Calculations on indium tungsten oxide glass (W/(In+W) = 0.13) with r2SCAN meta-GGA (remark: a learned potential made the glass) yield a static relative permittivity of 20.3.

With r2SCAN meta-GGA, we obtain for Zr₀.₆₅Hf₀.₂₇Ba₀.₀₈O₁.₉₂ glass (remark: a learned potential made the glass) a static relative permittivity of 20.6.

Calculations on Hf₀.₆₁Y₀.₂₇La₀.₁₂O₁.₈ glass with r2SCAN meta-GGA (remark: a learned potential made the glass) yield a static relative permittivity of 19.9.

Calculations on amorphous Hf82Si18 oxide with r2SCAN meta-GGA (remark: a learned potential made the glass) yield a static relative permittivity of 15.4.